With r2SCAN with semicore states, we obtain for an O atom (bonded to 3 In at 2.07 to 2.13 Å) in amorphous In2O3 (pristine structure from quench run 1) (remark: such values missed their lab check; a learned potential made the glass) a ¹⁷O QCC (C_Q) of 3.88 MHz. With HSE06 on r2SCAN geometries, we obtain for an O atom (bonded to 1 In, 1 Ga and 1 Zn; to 2 In, 1 Ga and 1 Zn without the defect; 2.34 Å from the defect) at an O vacancy (charge +2; the missing O was bonded to 1 In, 1 Ga and 2 Zn; nearest metals Zn at 2.2 Å, Zn at 2.4 Å, In at 2.4 Å, Ga at 3.0 Å and In at 3.6 Å) in amorphous InGaZnO4 (remark: such values missed their lab check; a learned potential made the glass; includes a lasting rearrangement of the glass) a ¹⁷O QCC (C_Q) of 6.23 MHz. Calculations on an O atom (bonded to 1 In, 1 Ga and 1 Zn; 3.12 Å from the defect) at an O vacancy holding one H (charge +1; as H on metal; the missing O was bonded to 1 In and 3 Zn; nearest metals Zn at 1.9 Å, Zn at 1.9 Å, Zn at 1.9 Å, In at 2.4 Å and Zn at 3.4 Å) in amorphous In-Ga-Zn oxide (In:Ga:Zn = 1:1:4) with LAK on r2SCAN geometries (remark: such values missed their lab check; a learned potential made the glass) yield a ¹⁷O QCC (C_Q) of 4.76 MHz. With LAK on r2SCAN geometries, we obtain for an O atom (bonded to 3 In at 2.03 to 2.10 Å) in amorphous indium gallium zinc oxide with an atomic ratio of In:Ga:Zn = 1:4:1 (pristine structure from quench run 2) (remark: such values missed their lab check; a learned potential made the glass) a ¹⁷O QCC (C_Q) of 5.76 MHz. Calculations on an O atom (bonded to 1 In, 1 Ga and 2 Zn at 1.89 to 2.16 Å) in amorphous indium gallium zinc oxide with an atomic ratio of In:Ga:Zn = 1:1:2 (pristine structure from quench run 5) with LAK on r2SCAN geometries (remark: such values missed their lab check; a learned potential made the glass) yield a ¹⁷O QCC (C_Q) of -2.41 MHz. Calculations on an O atom (bonded to 1 In and 2 Ga; to 1 In and 3 Ga without the defect; 2.58 Å from the defect) at an O vacancy holding two H (charge +2; as one H on metal and a hydroxyl; the missing O was bonded to 1 In and 2 Ga; nearest metals Ga at 1.8 Å, Ga at 1.9 Å, In at 2.4 Å, Ga at 3.4 Å and In at 3.8 Å) in amorphous In-Ga oxide (In:Ga = 1:1) with LAK on r2SCAN geometries (remark: such values missed their lab check; a learned potential made the glass) yield a ¹⁷O QCC (C_Q) of 3.66 MHz. Calculations on an O atom (bonded to 1 In and 2 Ga at 1.85 to 2.15 Å) in amorphous indium gallium zinc oxide with an atomic ratio of In:Ga:Zn = 2:2:1 (pristine structure from quench run 3) with r2SCAN with semicore states (remark: such values missed their lab check; a learned potential made the glass) yield a ¹⁷O QCC (C_Q) of 4.11 MHz. Calculations on an O atom (bonded to 2 In and 2 Zn; 2.47 Å from the defect) at an O vacancy holding two H (charge 0; as two H on metals; the missing O was bonded to 3 In and 1 Zn; nearest metals In at 2.1 Å, Zn at 2.1 Å, In at 2.2 Å, In at 2.6 Å and Zn at 2.9 Å) in a-InZnO (In:Zn = 1:3) with LAK on r2SCAN geometries (remark: such values missed their lab check; a learned potential made the glass) yield a ¹⁷O QCC (C_Q) of 2.82 MHz. Calculations on an O atom (bonded to 2 In and 1 Zn at 1.96 to 2.14 Å) in a-InZnO (In:Zn = 1:1) (pristine structure from quench run 1) with r²SCAN (remark: such values missed their lab check; a learned potential made the glass) yield a ¹⁷O QCC (C_Q) of 4.34 MHz and an electric-field-gradient (EFG) asymmetry η of 0.77. With r2SCAN with semicore states, we obtain for an O atom (bonded to 1 In, 1 Ga and 2 Zn at 1.90 to 2.47 Å) in amorphous indium gallium zinc oxide with an atomic ratio of In:Ga:Zn = 1:3:6 (pristine structure from quench run 4) (remark: such values missed their lab check; a learned potential made the glass) a ¹⁷O QCC (C_Q) of 1.64 MHz. With r²SCAN, we obtain for an O atom (bonded to 2 In and 1 Ga at 1.84 to 2.09 Å) in amorphous In-Ga-Zn oxide (In:Ga:Zn = 4:2:3) (defect-free, quenched sample 1) (remark: such values missed their lab check; a learned potential made the glass) a ¹⁷O QCC (C_Q) of 4.21 MHz and an electric-field-gradient (EFG) asymmetry η of 0.34. With LAK on r2SCAN geometries, we obtain for an O atom (bonded to 3 In; 3.02 Å from the defect) at an O vacancy holding one H (charge +1; as H on metal; the missing O was bonded to 2 In and 1 Ga; nearest metals Ga at 2.0 Å, In at 2.4 Å, In at 2.7 Å, In at 3.1 Å and In at 3.3 Å) in amorphous indium gallium zinc oxide with an atomic ratio of In:Ga:Zn = 10:1:1 (remark: such values missed their lab check; a learned potential made the glass) a ¹⁷O QCC (C_Q) of 6.06 MHz. Calculations on an O atom (bonded to 4 In; 3.48 Å from the defect) at an O vacancy (charge 0; the missing O was bonded to 4 In; nearest metals In at 1.8 Å, In at 2.0 Å, In at 2.8 Å, In at 2.8 Å and In at 3.7 Å) in a-InZnO (In:Zn = 5:1) with r²SCAN (remark: such values missed their lab check; a learned potential made the glass; the structure isn't a minimum in HSE06; it may ionize in a larger cell; includes a lasting rearrangement of the glass) yield a ¹⁷O QCC (C_Q) of 2.81 MHz and an electric-field-gradient (EFG) asymmetry η of 0.43. Calculations on an O atom (bonded to 2 In and 1 Ga; to 2 In, 1 Ga and 1 Zn without the defect; 3.66 Å from the defect) at an O vacancy (charge +2; the missing O was bonded to 1 In, 1 Ga and 2 Zn; nearest metals Zn at 2.6 Å, Zn at 2.9 Å, Ga at 3.1 Å, In at 3.1 Å and In at 3.4 Å) in amorphous indium gallium zinc oxide with an atomic ratio of In:Ga:Zn = 3:1:2 with r²SCAN (remark: such values missed their lab check; a learned potential made the glass; includes a lasting rearrangement of the glass) yield a ¹⁷O QCC (C_Q) of 3.24 MHz and an electric-field-gradient (EFG) asymmetry η of 0.26. With r²SCAN, we obtain for an O atom (neighbours Ga at 1.81 Å (which has 4 O), Ga at 1.96 Å (5 O), Ga at 2.07 Å (4 O); 2.69 Å from the defect) at interstitial H (charge -1; as H on metal; nearest metals Ga at 1.5 Å, Ga at 2.9 Å, Ga at 2.9 Å, Ga at 3.0 Å and Ga at 3.3 Å) in amorphous Ga2O3 (remark: such values missed their lab check; a learned potential made the glass; usually not the lowest form at this charge) a ¹⁷O QCC (C_Q) of -5.93 MHz and an electric-field-gradient (EFG) asymmetry η of 0.81. Calculations on an O atom (bonded to 2 Ga and 2 Zn; 3.09 Å from the defect) at an O vacancy (charge 0; the missing O was bonded to 1 Ga and 3 Zn; nearest metals Zn at 1.3 Å, Zn at 1.6 Å, Zn at 1.8 Å, Ga at 2.3 Å and Zn at 3.3 Å) in a-GaZnO (Ga:Zn = 1:5) with HSE06 on r2SCAN geometries (remark: such values missed their lab check; a learned potential made the glass) yield a ¹⁷O QCC (C_Q) of 3.36 MHz.